{"formula": "Sr₃Ga₃Si₂SbO₁₄", "sg": "P321, No. 150", "case": "lattice parameters set to Ba₃Ga₃Si₂SbO₁₄ values", "xc": "GGA-PBEsol", "onset of strong absorption (10 per μm) [eV]": 4.074, "reflectance at 589 nm [%]": 9.681, "refractive index at 589 nm": 1.903, "extinction coefficient at 589 nm": 0.000, "refractive index at 193 nm": 2.176, "extinction coefficient at 193 nm": 0.521}
{"formula": "copper molybdenum oxide (Cu₆MoO₈)", "sg": "Pm3̄, No. 200", "case": "under uniaxial strain of -3.6% in the [110] direction", "xc": "GGA-PBEsol", "density of states within about 0.4 eV of the Fermi level [states/eV per atom]": 0.716, "energy relative to the unstrained cell [meV/atom]": 1.698, "uniaxial stress, positive in tension [GPa]": -1.310}
{"formula": "MnFePtCo intermetallic", "sg": "Imm2, No. 44", "case": "-3.6% [100] uniaxial strain, lateral dimensions fixed", "xc": "HSE12s", "remark": "doubtful: it relaxed to a cell whose proportions differ from the given one's by over 8%", "net moment [μB/atom]": 0.0}
{"formula": "Ca₂Ru₂Zn intermetallic", "sg": "Immm, No. 71", "xc": "vdW-DF3-opt2", "density of states within about 0.2 eV of the Fermi level [states/eV per atom]": 0.391}
{"formula": "chromium vanadium zirconium nitride (CrVZrN₃)", "sg": "P3m1, No. 156", "case": "biaxially strained by +1.5% in the (0001) plane, cell otherwise fixed", "xc": "GGA-PBEsol", "energy relative to the unstrained cell [meV/atom]": 7.937, "mean in-plane stress, positive in tension [GPa]": 9.092}
{"formula": "Mn2Mo2Cr3Ru", "sg": "Pmmm", "case": "at 6 GPa", "xc": "GGA-PBEsol", "remark": "doubtful", "volume [Å³/atom]": 12}
{"formula": "NpAlGa intermetallic", "sg": "P6/mmm, No. 191", "case": "ordered, space group P6/mmm, 40% unlike pairs", "xc": "HSE", "density of states within about 0.4 eV of the Fermi level [states/eV per atom]": 0.524, "spin polarisation near the Fermi level [%]": 18.15, "largest spin moment on one atom [μB]": 3.737}
{"formula": "MoIr₂Co intermetallic", "sg": "Ama2, No. 40", "case": "under uniaxial strain of +1% in the [100] direction", "xc": "r²SCAN", "lattice constant a [Å]": 4.376, "lattice constant b [Å]": 9.399, "lattice constant c [Å]": 5.363, "density [g/cm³]": 16.24, "mean distance to the nearest neighbour [Å]": 2.628, "shortest distance from Mo to its first shell of neighbours [Å]": 2.601}
{"formula": "Cd₃Zn₃S₂Se₄", "sg": "Cm, No. 8", "xc": "HSE", "energy of formation [eV/atom]": -0.8}
{"formula": "BeZnSnGeP₄", "sg": "Aem2, No. 39", "xc": "PET-MAD-S 1.6 (machine-learned potential)", "shear modulus (Hill average) [GPa]": 46.80, "Young's modulus (Hill average) [GPa]": 115.8, "highest zone-centre vibration of the computed cell [cm⁻¹]": 546.6, "energy relative to the I-4 order [meV/atom]": 28.89, "Poisson's ratio (Hill average)": 0.237, "longitudinal speed of sound in a polycrystal [km/s]": 5.810}
{"formula": "CsMg2Cd2As3", "sg": "P-4m2", "xc": "r²SCAN", "energy of formation [eV/atom]": -0.6}
{"formula": "Pt₂Ni₃Al₅ intermetallic", "sg": "P4/mmm, No. 123", "xc": "r²SCAN", "density of states within about 0.2 eV of the Fermi level [states/eV per atom]": 0.374}
{"formula": "zinc rhodium silicide (ZnRhSi₂)", "sg": "P4/nmm, No. 129", "case": "+4.5% [010] uniaxial strain, lateral dimensions fixed", "xc": "LDA", "theoretical band gap [eV]": 0.0}
{"formula": "krypton", "sg": "Im3̄m, No. 229", "xc": "HSEsol", "remark": "doubtful", "hole mass (harmonic mean over directions) [m_e]": 2.972}
{"formula": "AlCrNi2C", "sg": "P4/mmm", "xc": "HSE", "volume [Å³/atom]": 11}
{"formula": "Pb2Cd3SnSe6", "sg": "P3m1", "xc": "r²SCAN", "onset of strong absorption (10 per μm) [eV]": 1.385, "reflectance at 589 nm [%]": 46.09, "refractive index at 589 nm": 4.659, "extinction coefficient at 589 nm": 1.595, "refractive index at 193 nm": 1.132, "extinction coefficient at 193 nm": 1.532}